First-principles data

r²SCAN+rVV10 predicts that a C atom (bonded to 3 C) of intact adsorbed benzaldehyde on amorphous HfO2 with 6.7 OH per nm² (coverage 0.84 per nm²) (remark: one small patch, and a learned potential made the glass) has a shortest C–C bond length of 1.40 Å, a longest C–C bond of 1.45 Å and a z − z(top heavy atom of the adsorbate-free surface) of -0.4 Å.